Calculated properties

We ran PBEsol on In₃PdIrTi₃ in #174 and found that its average DOS within approximately ±0.2 eV of the Fermi level is 0.777 states/eV per atom.
When Ga₄In₃Sb₃As₄ in #160 (under biaxial strain of -3% in the (101̄0) plane) is calculated with PBEsol, the E(ε) − E(0) is 17.44 meV/atom and the ⟨σ∥⟩ (tension positive) is -3.354 GPa.
We ran PBEsol+U on AlPdLa in #62 (in the GdPdAl lattice) and found that its calculated band gap Eg is 0.00 eV.
We ran DD-RSH-CAM on MgCd3Te4 in Amm2 and found that its calculated band gap Eg is 1.97 eV.